Simulation summary

formula  system  method  remark  O 1s BE shift (initial state only) vs. mean O BE of the defect-free film [eV]  O 1s binding energy shift without final-state effects, relative to the same atom in the absence of the defect [eV]
amorphous InGaZnO4 quenched at 3 K/ps  O atom (bonded to 1 In, 2 Ga and 1 Zn; 2.80 Å from the defect) at an O vacancy holding two H (charge +2; as one H on metal and a hydroxyl; the missing O was bonded to 1 In, 1 Ga and 1 Zn; nearest metals In at 2.0 Å, Ga at 2.0 Å, Zn at 2.5 Å, Zn at 2.9 Å and Ga at 2.9 Å)  r²SCAN  not checked against measurements; a learned potential made the glass; without the cell's charged background, about 0.2 eV higher per unit of positive charge; with the core hole its sign may differ  0.48  0.19